At the RPBE at r2SCAN's lattice level, the beryllium–tellurium complex (Be_Ga–Te_As) in CuAu-I ordered In0.5Ga0.5As (space group P-4m2) (In/Ga ordered on alternating (001) planes (real alloy mostly random), charge state 0, Cs symmetry) shows a mean bond length d_Be–As from the defect Be to its 3 nearest As atoms (64-atom host supercell, 1×1×1 k-mesh) of 2.268 Å.